formula & space group & system & functional & remark & result \\
\hline
RuRh2Pt6 & C2/m & (001) surface, 7.8 Å film & HSE06 hybrid DFT & doubtful: it includes the strain energy of another functional's geometry & E_surf 2.4 J m-2 \\
GdYSc2O6 & Pmn21 & - & HISS & - & average electron effective mass 1.78 m0 \\
WPt8 & I4/mmm & - & EAM (force field) & - & polycrystalline shear modulus in the Voigt-Reuss-Hill approximation 49.84 GPa; Hill Young's modulus EH 140.1 GPa; elastic constant C11 331.1 GPa; elastic constant C12 189.5 GPa; elastic constant C13 223.2 GPa; elastic constant C33 286.4 GPa \\
TaSn3S8 & P-3m1, trigonal & neutral S vacancy (VS) (site 1 of 4), pure-element reservoirs, 36-atom supercell & rVV10 & - & defect formation enthalpy ΔHf 2.6 eV \\
Ta2Sn2S7Se & P3m1, trigonal & Sb at the S position (SbS) (site 1 of 7), on 1 of 28 sublattice sites & HSE06+D3(BJ) & - & electronic density of states near the Fermi level (within about 0.4 eV) 0.258 states/eV per atom \\
BiAs2S4 & P1, triclinic & Ge at the Bi position (GeBi) (site 1 of 2), on 1 of 4 sublattice sites & r2SCAN meta-GGA & - & a 6.854 Å; b-axis length 7.597 Å; lattice parameter c 8.341 Å; ⟨d⟩ from the doped site to its 6 NNs 2.666 Å; per-atom volume change ΔV/V0 0.129 % \\
LaAlTa2O8 & Cm, monoclinic & neutral O vacancy (VO) (site 4 of 8), 48-site supercell & r2SCANh & - & calculated largest eigenvalue gap in the neighborhood of the Fermi level 2.902 eV; calculated E_gap (HOMO-LUMO) 1.153 eV; cell spin magnetic moment 2 μB; largest atomic spin magnetic moment 0.506 μB \\
MoAl(100) slab & P4/nmm, tetragonal & thickness t = 6.4 Å & PET-OMAD-S (machine-learned potential) & - & E_surf 2.7 J m-2 \\
Cu4Sn3Bi & Pmm2 & - & BEEF-vdW & - & ΔHf 0.0 eV/atom \\
Pd2Ni2GeSi & P4mm, tetragonal & Fe at the Ni position (FeNi), on 1 of 8 sublattice sites & GGA-PBEsol & - & electronic density of states near the Fermi level (within about 0.4 eV) 0.341 states/eV per atom \\
CrHfCN & P3m1 & neutral Cr vacancy (site 3 of 3), 48-atom cell & N12-SX & - & cell spin magnetic moment 28 μB; largest atomic spin magnetic moment 2.675 μB \\
WAs2(010) slab & C2/m, monoclinic & thickness t = 4.9 Å & GGA-PBEsol & - & workfunction 4.8 eV \\
RuCoCu(10-10) slab & P-3m1, trigonal & thickness t = 6.7 Å & HSE12 & - & calculated band-gap energy 0.0 eV \\
In4S2Se3Te & - & neutral Te-on-S antisite (site 1 of 2) in a sheet, 20-atom cell & HISS+SOC & doubtful & conduction band minimum below the vacuum level 5.3 eV \\
CaCu7O12 & Im-3, cubic & neutral C interstitial defect (C_i), 40-site supercell & r2SCAN meta-GGA & - & largest displacement magnitude among host-lattice atoms 1.175 Å \\
Na2MnTeO6 & R3, rhombohedral & Se at the O position (SeO) (3-fold site), on 1 of 24 sublattice sites & r2SCAN meta-GGA & - & a 5.190 Å; lattice parameter c 16.20 Å; ⟨d⟩ from the doped site to its 2 NNs 2.413 Å; per-atom volume change ΔV/V0 4.489 % \\